formula; space group; case; theory; remark; ion-clamped dielectric constant (Eg increased to the HSE06 value); static dielectric constant with the band gap corrected to the HSE06 value
GaVO4; Cmcm; carriers: holes; PBEsol, with the gap widened to HSE06's; -; 3.9; 10.4
hexagonal MoSe₂; P6₃/mmc; carriers: holes; PBEsol, with the gap widened to HSE06's; -; 12.9; 13.4
TmZr2Pt2AgSn3; P3m1; carriers: holes; PBEsol, with the gap widened to HSE06's; 4f levels left out; 17.9; 21.2
PbSb2O6-type CaO₆Sb₂; P3̄1m; carriers: electrons; PBEsol, with the gap widened to HSE06's; -; 3.1; 8.9
tetragonal AlBP₂; I4̄2d; carriers: electrons; PBEsol, with the gap widened to HSE06's; -; 8.9; 10.0
trigonal AgPo₂Tm; P3̄m1; carriers: holes; PBEsol, with the gap widened to HSE06's; 4f levels left out; 14.5; 31.6
Th3P4-type N₄Ti₃; I4̄3d; carriers: electrons; PBEsol, with the gap widened to HSE06's; -; 16.0; 70.7
rhombohedral ordered Cd₀.₅Zn₀.₅Se₀.₅S₀.₅; R3m; -; PBEsol, with the gap widened to HSE06's; -; 6.1; 10.1
Sr4SnO6; R-3c; -; PBEsol, with the gap widened to HSE06's; -; 3.5; 17.8
half-Heusler PdSnZr; -; -; PBEsol, with the gap widened to HSE06's; -; 18.9; 23.0
zinc-blende GaAs; F-43m; carriers: both; PBEsol, with the gap widened to HSE06's; -; 11.5; 13.5
trigonal AgGeTe₃Tm; P3m1; carriers: holes; PBEsol, with the gap widened to HSE06's; 4f levels left out; 15.7; 43.3
orthorhombic ordered W₀.₅Mo₀.₅S₂; Pmma; carriers: electrons; PBEsol, with the gap widened to HSE06's; -; 10.3; 10.4
BaSrHgSn; P4/nmm; carriers: holes; PBEsol, with the gap widened to HSE06's; -; 41.2; 64.3
tetragonal ordered Mg₀.₅Hg₀.₅SiP₂; I4̄; carriers: both; PBEsol, with the gap widened to HSE06's; -; 9.6; 12.5
rhombohedral HoNaTe₂; R3̄m; carriers: electrons; PBEsol, with the gap widened to HSE06's; 4f levels left out; 7.2; 18.2
monoclinic BeP₂; P2₁/c; carriers: electrons; PBEsol, with the gap widened to HSE06's; -; 8.3; 8.5
hexagonal ordered W₀.₅Mo₀.₅TeSe; P6̄m2; carriers: holes; PBEsol, with the gap widened to HSE06's; -; 14.1; 14.9
tetragonal CuN₂P; I4̄2d; carriers: holes; PBEsol, with the gap widened to HSE06's; -; 5.7; 10.1
SrCaO2; P4/mmm; -; PBEsol, with the gap widened to HSE06's; -; 3.4; 37.5